Calculated properties

We ran ωB97X-D3(BJ) on the transition state of the gas-phase oxidative addition Ir(MeCp) + H2O → IrH(MeCp)(OH) (reaction in the triplet state) and found that its bond-breaking O···H distance is 1.34 Å, its breaking-bond O-H MBO is 0.38, its r(Ir–O) for the bond being formed is 2.07 Å, its forming-bond Ir-O Mayer BO is 0.58, its r(Ir–H) for the bond being formed is 1.68 Å and its forming-bond Ir-H Mayer BO is 0.61.